Relaxed structures from a DFT study of the reaction O-H* + SiMe4 → O-SiMe3* + CH4 (first ligand exchange) on α-cristobalite SiO2(101) with 4.9 single silanols per nm²

They can include metastable forms, forms that only their symmetry keeps from distorting, and reference structures, such as a clean host or a free molecule. Many lattices were held, and may come from another functional. Learned potentials proposed many of the starting structures, and made any amorphous part.

A slab (3 C, 24 H, 64 O and 33 Si atoms), relaxed in r2SCAN+rVV10 with the first 40 atoms held:
124
Lattice="12.8567 0 0 -2.0524 12.6918 0 0 0 27.5" pbc="T T F"
H 7.08 2.814 6
H 3.353 5.987 6
H -0.375 9.16 6
H 8.755 12.333 6
H 1.73 0.184 6.474
H 10.859 3.357 6.474
H 7.132 6.53 6.474
H 3.405 9.703 6.474
O 5.86 1.102 7.332
O 2.133 4.275 7.332
O 11.262 7.448 7.332
O 7.535 10.621 7.332
Si 6.589 2.542 7.355
Si 2.862 5.715 7.355
Si -0.866 8.888 7.355
Si 8.264 12.061 7.355
Si 2.254 0.295 7.843
O 9.267 0.518 7.773
Si 11.383 3.467 7.843
O 5.539 3.691 7.773
Si 7.656 6.64 7.843
O 1.812 6.864 7.773
Si 3.929 9.813 7.843
O 10.941 10.037 7.773
O 0 2.816 7.898
O 9.129 5.989 7.898
O 5.402 9.162 7.898
O 1.675 12.335 7.898
Si 5.232 0.017 8.345
O 2.383 1.84 8.29
Si 1.505 3.19 8.345
O 11.512 5.013 8.29
Si 10.634 6.363 8.345
O 7.785 8.186 8.29
Si 6.907 9.536 8.345
O 4.058 11.358 8.29
O 7.806 2.577 8.414
O 4.078 5.75 8.414
O 0.351 8.923 8.414
O 9.481 12.096 8.414
Si 10.775 11.238 8.848
Si 9.108 1.72 8.853
O 10.409 2.677 8.864
Si 5.379 4.893 8.854
O 6.681 5.848 8.865
Si 1.65 8.066 8.854
O 2.954 9.02 8.867
O -0.772 12.187 8.868
O 5.253 0.617 9.845
O 1.534 3.832 9.823
O 10.674 7.013 9.818
O 6.925 10.176 9.825
O 10.516 10.661 10.333
O 8.941 1.149 10.355
O 5.192 4.328 10.359
O 1.446 7.497 10.354
O 0.148 2.109 11.235
O 9.219 5.327 11.201
O 5.477 8.513 11.246
Si 4.625 0.381 11.312
Si 0.883 3.553 11.267
Si 10 6.745 11.253
Si 6.269 9.928 11.275
O 1.768 11.667 11.33
O 3.614 1.604 11.634
O -0.17 4.728 11.614
O 8.971 7.938 11.594
O 5.259 11.137 11.625
Si 11.05 10.821 11.849
Si 9.431 1.368 11.886
Si 5.681 4.537 11.891
Si 1.926 7.675 11.891
O -0.34 10.163 11.961
O 10.904 0.754 12.132
O 7.156 3.928 12.123
O 3.406 7.072 12.101
O 9.547 2.935 12.261
O 5.791 6.101 12.281
O 2.021 9.227 12.333
O -1.651 12.374 12.272
O 5.79 0.404 12.432
Si 12.46 1.084 12.377
O 2.05 3.603 12.386
Si 8.704 4.306 12.358
O 11.16 6.752 12.382
Si 4.941 7.472 12.374
O 7.439 9.93 12.391
Si 1.16 10.598 12.385
Si -0.391 5.869 12.745
O 8.378 0.602 12.834
Si 3.372 2.746 12.756
O 4.64 3.746 12.846
O 0.894 6.848 12.829
Si 8.746 9.052 12.751
O 10.026 10.042 12.835
Si 5.084 12.26 12.79
O -0.149 1.767 13.838
O 8.927 5.023 13.808
O 5.095 8.167 13.842
O 1.215 11.25 13.857
H 0.771 1.763 14.146
O 3.004 2.052 14.186
H 9.829 4.971 14.159
O -0.754 5.169 14.172
H 5.99 8.205 14.205
O 8.417 8.321 14.167
O 4.965 11.569 14.247
H -0.382 4.297 14.346
H 8.709 7.405 14.266
H 4.718 10.638 14.279
H 3.461 1.231 14.404
H 0.079 8.451 14.715
H -1.265 9.592 14.873
C -0.312 9.283 15.309
Si 0.911 10.681 15.402
H 2.961 9.306 15.508
H -0.693 12.506 15.857
C 2.524 10.104 16.119
H 3.247 10.923 16.181
H -0.515 8.897 16.314
C 0.203 12.116 16.351
H 2.967 0.247 16.471
H 2.385 9.702 17.128
H -0.092 11.801 17.357

A slab (3 C, 24 H, 64 O and 33 Si atoms), relaxed in r2SCAN+rVV10 with the first 40 atoms held:
124
Lattice="12.8567 0 0 -2.0524 12.6918 0 0 0 27.5" pbc="T T F"
H 7.08 2.814 6
H 3.353 5.987 6
H -0.375 9.16 6
H 8.755 12.333 6
H 1.73 0.184 6.474
H 10.859 3.357 6.474
H 7.132 6.53 6.474
H 3.405 9.703 6.474
O 5.86 1.102 7.332
O 2.133 4.275 7.332
O 11.262 7.448 7.332
O 7.535 10.621 7.332
Si 6.589 2.542 7.355
Si 2.862 5.715 7.355
Si -0.866 8.888 7.355
Si 8.264 12.061 7.355
Si 2.254 0.295 7.843
O 9.267 0.518 7.773
Si 11.383 3.467 7.843
O 5.539 3.691 7.773
Si 7.656 6.64 7.843
O 1.812 6.864 7.773
Si 3.929 9.813 7.843
O 10.941 10.037 7.773
O 0 2.816 7.898
O 9.129 5.989 7.898
O 5.402 9.162 7.898
O 1.675 12.335 7.898
Si 5.232 0.017 8.345
O 2.383 1.84 8.29
Si 1.505 3.19 8.345
O 11.512 5.013 8.29
Si 10.634 6.363 8.345
O 7.785 8.186 8.29
Si 6.907 9.536 8.345
O 4.058 11.358 8.29
O 7.806 2.577 8.414
O 4.078 5.75 8.414
O 0.351 8.923 8.414
O 9.481 12.096 8.414
Si 9.107 1.721 8.851
O 10.408 2.677 8.864
Si 5.378 4.89 8.852
O 6.679 5.849 8.865
Si 1.651 8.065 8.854
O 2.954 9.02 8.867
Si 10.781 11.238 8.855
O -0.774 12.194 8.866
O 5.252 0.663 9.82
O 1.527 3.835 9.823
O 10.66 7.013 9.819
O 6.895 10.167 9.833
O 5.188 4.293 10.342
O 8.928 1.151 10.352
O 1.451 7.487 10.351
O 10.589 10.671 10.357
O 0.054 2.185 11.239
O 9.151 5.387 11.223
O 1.731 11.696 11.233
Si 4.569 0.422 11.255
Si 0.846 3.6 11.26
Si 9.966 6.788 11.252
O 5.435 8.557 11.313
Si 6.235 9.965 11.292
O 3.543 1.631 11.572
O -0.17 4.813 11.582
O 8.968 8.014 11.572
O 5.244 11.199 11.62
Si 9.392 1.403 11.883
Si 5.65 4.525 11.878
Si 1.918 7.699 11.889
Si 11.056 10.89 11.895
O 3.381 7.075 12.142
O -0.329 10.282 12.149
O 10.851 0.778 12.172
O 9.526 2.975 12.228
O 7.124 3.923 12.151
O 5.766 6.097 12.215
O 2.041 9.268 12.254
O -1.683 12.459 12.264
O 5.718 0.454 12.39
Si 12.403 1.149 12.386
O 2.001 3.616 12.395
Si 8.666 4.335 12.365
O 11.117 6.786 12.39
Si 4.924 7.464 12.406
O 7.417 9.987 12.398
Si 1.221 10.652 12.371
Si 3.324 2.744 12.731
Si -0.414 5.925 12.737
Si 8.733 9.113 12.741
O 8.317 0.663 12.836
O 4.594 3.742 12.826
O 0.851 6.929 12.834
O 10.003 10.112 12.847
Si 5.014 12.326 12.765
O -0.208 1.84 13.844
O 8.904 5.02 13.827
O 1.468 11.339 13.834
O 5.113 8.043 13.908
O 2.983 1.999 14.142
O -0.77 5.186 14.146
O 8.397 8.358 14.145
H 0.704 1.803 14.169
H 9.816 4.987 14.153
H 6.022 8.189 14.201
H 2.363 11.232 14.185
O 4.762 11.639 14.193
H 3.33 1.105 14.258
H -0.399 4.308 14.294
H 8.713 7.452 14.252
H 7.696 12.063 14.978
H 7.411 10.377 15.432
H 7.569 1.525 15.725
C 7.195 11.414 15.703
Si 5.369 11.748 15.746
H 5.996 0.999 16.336
H 4.552 9.48 16.26
C 7.068 0.781 16.352
C 4.444 10.467 16.72
H 7.648 11.599 16.683
H 3.375 10.695 16.772
H 7.419 0.924 17.378
H 4.814 10.404 17.748

A slab (3 C, 24 H, 64 O and 33 Si atoms), relaxed in r2SCAN+rVV10 with the first 40 atoms held:
124
Lattice="12.8567 0 0 -2.0524 12.6918 0 0 0 27.5" pbc="T T F"
H 7.08 2.814 6
H 3.353 5.987 6
H -0.375 9.16 6
H 8.755 12.333 6
H 1.73 0.184 6.474
H 10.859 3.357 6.474
H 7.132 6.53 6.474
H 3.405 9.703 6.474
O 5.86 1.102 7.332
O 2.133 4.275 7.332
O 11.262 7.448 7.332
O 7.535 10.621 7.332
Si 6.589 2.542 7.355
Si 2.862 5.715 7.355
Si -0.866 8.888 7.355
Si 8.264 12.061 7.355
Si 2.254 0.295 7.843
O 9.267 0.518 7.773
Si 11.383 3.467 7.843
O 5.539 3.691 7.773
Si 7.656 6.64 7.843
O 1.812 6.864 7.773
Si 3.929 9.813 7.843
O 10.941 10.037 7.773
O 0 2.816 7.898
O 9.129 5.989 7.898
O 5.402 9.162 7.898
O 1.675 12.335 7.898
Si 5.232 0.017 8.345
O 2.383 1.84 8.29
Si 1.505 3.19 8.345
O 11.512 5.013 8.29
Si 10.634 6.363 8.345
O 7.785 8.186 8.29
Si 6.907 9.536 8.345
O 4.058 11.358 8.29
O 7.806 2.577 8.414
O 4.078 5.75 8.414
O 0.351 8.923 8.414
O 9.481 12.096 8.414
Si 9.107 1.721 8.849
O 10.408 2.678 8.863
Si 5.378 4.89 8.854
O 6.679 5.848 8.865
Si 1.649 8.065 8.854
O 2.955 9.018 8.867
Si 10.78 11.238 8.853
O -0.773 12.193 8.866
O 5.262 0.655 9.825
O 1.533 3.834 9.822
O 10.657 7.012 9.821
O 6.899 10.161 9.836
O 8.933 1.145 10.346
O 5.188 4.294 10.344
O 1.435 7.493 10.35
O 10.581 10.67 10.354
O 0.072 2.168 11.23
O 9.159 5.377 11.224
O 1.755 11.667 11.226
Si 4.586 0.398 11.261
Si 0.858 3.585 11.261
Si 9.972 6.778 11.257
O 5.463 8.532 11.318
Si 6.249 9.948 11.298
O 3.552 1.599 11.582
O -0.163 4.791 11.59
O 8.973 7.998 11.594
O 5.248 11.171 11.636
Si 9.405 1.394 11.874
Si 5.655 4.51 11.882
Si 1.919 7.685 11.885
Si 11.063 10.881 11.887
O 7.132 3.909 12.141
O 3.384 7.053 12.096
O -0.322 10.263 12.117
O 10.864 0.766 12.155
O 9.538 2.965 12.224
O 5.766 6.078 12.239
O 2.046 9.249 12.277
O -1.668 12.447 12.267
O 5.728 0.423 12.404
Si 12.415 1.136 12.378
O 2.016 3.596 12.392
Si 8.673 4.322 12.362
O 11.129 6.771 12.389
Si 4.919 7.445 12.4
O 7.431 9.98 12.404
Si 1.224 10.634 12.364
Si 3.334 2.719 12.735
Si -0.406 5.907 12.741
O 8.33 0.651 12.82
O 4.607 3.713 12.827
O 0.862 6.906 12.837
Si 8.746 9.107 12.755
O 10.018 10.105 12.847
Si 5.035 12.307 12.774
O -0.205 1.832 13.836
O 8.905 5.001 13.828
O 1.432 11.341 13.824
O 5.043 8.032 13.904
O 2.994 1.977 14.148
H 3.299 1.065 14.243
H 0.705 1.797 14.167
H 9.817 4.97 14.155
O -0.763 5.172 14.152
H 5.927 8.24 14.231
O 8.421 8.38 14.174
H 2.316 11.246 14.204
O 4.822 11.63 14.211
H -0.405 4.287 14.294
H 8.72 7.47 14.292
H 9.431 0.235 15.49
H 8.132 1.42 15.657
Si 5.202 11.794 15.824
H 6.784 9.895 15.879
C 8.506 0.462 16.03
H 5.226 0.455 16.271
H 5.134 9.365 16.258
C 5.865 10.164 16.412
H 2.857 11.427 16.57
C 3.601 12.223 16.676
H 8.759 0.59 17.087
H 6.105 10.199 17.479
H 3.75 12.38 17.748

A slab (3 C, 24 H, 64 O and 33 Si atoms), relaxed in r2SCAN+rVV10 with the first 40 atoms held:
124
Lattice="12.8567 0 0 -2.0524 12.6918 0 0 0 27.5" pbc="T T F"
H 7.08 2.814 6
H 3.353 5.987 6
H -0.375 9.16 6
H 8.755 12.333 6
H 1.73 0.184 6.474
H 10.859 3.357 6.474
H 7.132 6.53 6.474
H 3.405 9.703 6.474
O 5.86 1.102 7.332
O 2.133 4.275 7.332
O 11.262 7.448 7.332
O 7.535 10.621 7.332
Si 6.589 2.542 7.355
Si 2.862 5.715 7.355
Si -0.866 8.888 7.355
Si 8.264 12.061 7.355
Si 2.254 0.294 7.843
O 9.266 0.518 7.774
Si 11.383 3.467 7.843
O 5.539 3.691 7.774
Si 7.656 6.64 7.843
O 1.812 6.864 7.774
Si 3.929 9.813 7.843
O 10.942 10.037 7.774
O 0 2.816 7.898
O 9.129 5.989 7.898
O 5.402 9.162 7.898
O 1.675 12.335 7.898
Si 5.232 0.017 8.345
O 2.383 1.84 8.29
Si 1.505 3.19 8.345
O 11.512 5.013 8.29
Si 10.634 6.363 8.345
O 7.785 8.186 8.29
Si 6.907 9.536 8.345
O 4.058 11.358 8.29
O 7.806 2.577 8.414
O 4.078 5.75 8.414
O 0.351 8.923 8.414
O 9.48 12.096 8.414
Si 10.775 11.237 8.849
Si 9.108 1.719 8.854
O 10.409 2.676 8.865
Si 5.379 4.894 8.854
O 6.681 5.849 8.866
Si 1.651 8.066 8.853
O 2.954 9.021 8.867
O -0.773 12.188 8.869
O 5.255 0.628 9.841
O 1.529 3.825 9.829
O 10.67 7.012 9.819
O 6.929 10.182 9.822
O 10.522 10.655 10.333
O 8.934 1.149 10.356
O 5.191 4.334 10.359
O 1.457 7.49 10.352
O 9.214 5.33 11.208
O 5.461 8.524 11.227
Si 4.607 0.401 11.301
O 0.108 2.135 11.252
Si 0.868 3.565 11.273
Si 9.99 6.751 11.252
Si 6.258 9.936 11.263
O 1.73 11.698 11.294
O 3.614 1.636 11.624
O -0.159 4.765 11.613
O 8.959 7.944 11.587
O 5.249 11.146 11.607
Si 9.41 1.365 11.891
Si 5.674 4.553 11.891
Si 1.926 7.702 11.888
Si 11.041 10.827 11.855
O -0.35 10.174 11.993
O 10.88 0.75 12.148
O 7.145 3.941 12.136
O 3.401 7.095 12.133
O 9.527 2.932 12.267
O 5.787 6.119 12.274
O 2.031 9.263 12.281
O -1.668 12.385 12.256
O 5.764 0.403 12.432
Si 12.436 1.089 12.383
O 2.03 3.601 12.4
Si 8.695 4.31 12.365
O 11.146 6.766 12.385
Si 4.943 7.492 12.372
O 7.422 9.935 12.388
Si 1.16 10.624 12.366
Si -0.392 5.903 12.745
Si 8.731 9.058 12.744
O 8.348 0.599 12.834
Si 3.367 2.764 12.759
O 4.626 3.775 12.846
O 0.879 6.9 12.832
O 10.011 10.046 12.833
Si 5.056 12.253 12.781
O 8.925 5.025 13.815
O 5.144 8.201 13.831
O 1.265 11.283 13.827
O -0.169 1.747 13.854
H 0.75 1.729 14.162
O 3.021 2.073 14.195
H 9.829 4.973 14.161
O -0.75 5.206 14.175
H 6.05 8.199 14.173
O 8.393 8.322 14.157
H 4.856 10.572 14.229
O 4.901 11.536 14.224
H 8.694 7.41 14.26
H -0.332 4.362 14.379
H 3.585 1.349 14.488
H 1.355 8.393 15.122
H -1.248 9.993 15.156
H 2.917 9.173 15.384
Si 1.068 10.836 15.42
H -1.244 11.718 15.528
C 1.866 9.178 15.689
C -0.759 10.764 15.76
H 2.916 12.347 16.04
H 3.399 0.408 16.429
C 1.908 12.159 16.425
H 1.824 8.898 16.746
H -0.964 10.537 16.811
H 2.007 11.852 17.47

A slab (3 C, 24 H, 64 O and 33 Si atoms), relaxed in r2SCAN+rVV10 with the first 40 atoms held:
124
Lattice="12.8567 0 0 -2.0524 12.6918 0 0 0 27.5" pbc="T T F"
H 7.08 2.814 6
H 3.353 5.987 6
H -0.375 9.16 6
H 8.755 12.333 6
H 1.73 0.184 6.474
H 10.859 3.357 6.474
H 7.132 6.53 6.474
H 3.405 9.703 6.474
O 5.86 1.102 7.332
O 2.133 4.275 7.332
O 11.262 7.448 7.332
O 7.535 10.621 7.332
Si 6.589 2.542 7.355
Si 2.862 5.715 7.355
Si -0.866 8.888 7.355
Si 8.264 12.061 7.355
Si 2.254 0.295 7.843
O 9.267 0.518 7.773
Si 11.383 3.467 7.843
O 5.539 3.691 7.773
Si 7.656 6.64 7.843
O 1.812 6.864 7.773
Si 3.929 9.813 7.843
O 10.941 10.037 7.773
O 0 2.816 7.898
O 9.129 5.989 7.898
O 5.402 9.162 7.898
O 1.675 12.335 7.898
Si 5.232 0.017 8.345
O 2.383 1.84 8.29
Si 1.505 3.19 8.345
O 11.512 5.013 8.29
Si 10.634 6.363 8.345
O 7.785 8.186 8.29
Si 6.907 9.536 8.345
O 4.058 11.358 8.29
O 7.806 2.577 8.414
O 4.078 5.75 8.414
O 0.351 8.923 8.414
O 9.481 12.096 8.414
Si 10.774 11.238 8.848
Si 9.108 1.72 8.853
O 10.409 2.677 8.864
Si 5.38 4.894 8.853
O 6.682 5.849 8.865
Si 1.65 8.066 8.853
O 2.954 9.02 8.867
O -0.772 12.186 8.869
O 5.253 0.613 9.847
O 1.535 3.826 9.827
O 10.677 7.013 9.818
O 6.928 10.178 9.824
O 10.514 10.664 10.335
O 8.933 1.153 10.355
O 5.196 4.33 10.357
O 1.448 7.492 10.351
O 0.144 2.105 11.239
O 9.228 5.323 11.202
O 5.475 8.518 11.24
Si 4.623 0.383 11.314
Si 0.883 3.547 11.271
Si 10.005 6.743 11.253
Si 6.27 9.932 11.273
O 1.76 11.673 11.339
O 3.623 1.614 11.635
O -0.169 4.724 11.617
O 8.973 7.934 11.594
O 5.263 11.141 11.625
Si 9.425 1.366 11.886
Si 5.686 4.546 11.887
Si 1.929 7.674 11.887
Si 11.046 10.819 11.852
O -0.344 10.161 11.964
O 10.897 0.746 12.121
O 7.159 3.932 12.124
O 3.41 7.074 12.102
O 9.547 2.932 12.268
O 5.8 6.11 12.274
O 2.022 9.228 12.321
O -1.657 12.371 12.283
O 5.787 0.401 12.437
Si 12.45 1.08 12.377
O 2.046 3.592 12.396
Si 8.707 4.306 12.359
O 11.165 6.752 12.382
Si 4.945 7.478 12.371
O 7.44 9.927 12.389
Si 1.156 10.595 12.387
Si -0.386 5.868 12.746
O 8.374 0.604 12.839
Si 3.381 2.754 12.759
O 4.641 3.763 12.842
O 0.901 6.844 12.826
Si 8.745 9.047 12.751
O 10.027 10.035 12.84
Si 5.083 12.258 12.794
O -0.178 1.766 13.84
O 8.929 5.026 13.808
O 5.104 8.173 13.838
O 1.213 11.231 13.864
H 0.725 1.716 14.186
O 3.042 2.063 14.197
H 9.832 4.976 14.158
O -0.748 5.169 14.174
H 6.005 8.216 14.189
O 8.414 8.312 14.164
H -0.381 4.292 14.34
H 8.685 7.388 14.251
H 4.706 10.639 14.284
O 4.966 11.566 14.25
H 3.555 1.282 14.43
H -1.063 9.22 14.69
H 0.457 8.336 14.898
C -0.163 9.138 15.308
Si 0.767 10.746 15.401
H -1.214 12.217 15.448
H 2.931 9.726 15.998
C -0.332 12.084 16.084
H 2.225 0.359 16.17
H -0.478 8.829 16.31
H 2.948 11.46 16.34
C 2.331 10.557 16.385
H -0.69 11.815 17.083
H 2.116 10.345 17.436
